First-principles data

With r2SCAN meta-GGA, we obtain for La4RuCu3 (P4/mmm) a ħω_p (intraband, unscreened) of 4.13 eV, a minimum Drude plasma frequency over polarization directions of 3.26 eV, an energy of the lowest plasmon mode of 10.70 eV, a solar absorptance αs (opaque) of 41 %, a luminous transmittance T_lum for a 10 nm thin film of 25 % and a hyperbolic window width of 0.00 eV.